Computed values

Crystal & System & Functional & Remark & Minimum Ti-Ir distance [Å] & Titanium solute charge by Bader partitioning [e] & GB expansion along the plane normal, referenced to the clean GB [Å] \\
\hline
Ti at the Σ7 (321)[-111] symmetric tilt grain boundary in fcc Ir & substituting for Ir, 3.62 solute atoms per nm² & r2SCAN meta-GGA & the solute's site lies off the boundary plane & 2.59 & 1.63 & 0.03 \\